Calculated properties

## Cs2Se (P6_3/mmc, hexagonal)
DFT (LDA) results
volume: 38 Å³ per atom

## PbSnBr4 (P4/nmm)
GLLB-SC results
calculated band gap: 2.8 eV

## HfN5Ti4 (R-3m, rhombohedral), +1.5% strain along [11-20], no Poisson relaxation
SevenNet-l3i5 (machine-learned potential) results
energy relative to the unstrained cell: 3.015 meV/atom
uniaxial stress, positive in tension: 6.337 GPa

## MoN2Nb (P-6m2, hexagonal), external pressure of 10 GPa
DFT-PBE results
remark: without LO-TO splitting
top optical phonon: 592 cm⁻¹

## Au3PdSn4 (P2/m, monoclinic)
PET-OMat-S (machine-learned potential) results
energy of formation: -0.3 eV per atom

## SrCaZrPtO6 (Pmmm)
DFT-PBEsol results
volume: 13 Å³ per atom

## AlAsGaSb (R3m, rhombohedral), +2% strain along [0001], no Poisson relaxation
SCAN results
calculated smallest direct gap: 0.571 eV

## In2PSb (P-4m2), P-4m2 order with 50% unlike pairs
HSE06+D3(BJ) results
remark: doubtful: it includes the strain energy of another functional's geometry
energy relative to the Pmm2 order: -0.119 meV/atom

## MnFe2 (P-3m1)
PET-OMat-S (machine-learned potential) results
lowest optical phonon at the zone centre (negative if imaginary): 104.7 cm⁻¹

## NaZnBO3 (C2/c)
DFT (r2SCAN) results
volume: 10 Å³ per atom

## InN4ScY2 (R3m, rhombohedral)
DFT-PBE results
remark: doubtful: it includes the strain energy of another functional's geometry
energy of formation: -1.5 eV per atom

## α-quartz GeO2
HSE06+D3(BJ) results
calculated band gap: 5.3 eV
experiment: band gap = 6.6 eV (hexagonal, quartz type)